Computed values

According to optB86b-vdW, cubic PbSrFeBiO6 [F-43m, No. 216] (at 4 GPa) has a net magnetic moment μ of 0.29 μB per atom.
At the PBE level, rhombohedral GaBP2 [R3m, No. 160] shows a bulk modulus K of 103 GPa.
At the r²SCAN level, orthorhombic TiMoN2 [Pmm2, No. 25] shows a volumetric mass density of 7.266 g/cm^3, a mean nearest-neighbour distance of 2.146 Å, a lattice parameter a of 2.771 Å, a b-axis length of 2.866 Å, a c of 4.945 Å and an average Mo-site bond length (6 nearest neighbors) of 2.162 Å.
According to vdW-DF-cx, monoclinic SnSiO4 [C2, No. 5] (+3% biaxial strain in the (100) plane, other dimensions held) has a calculated electronic band gap of 2.27 eV.